First-principles data

r2SCAN+rVV10, against HSE06's band edges gives Ga-site Co in AgMg2GaTe4 (I-42m) an acceptor level above the VBM of 0.56 eV and a min(ET − EV, EC − ET) for the deepest defect level of 0.56 eV.

r2SCAN+U predicts that orthorhombic perovskite CaVO3(100) surface (on: cation) has an E_ads (NH3, metal/metalloid ion site) of -0.95 eV.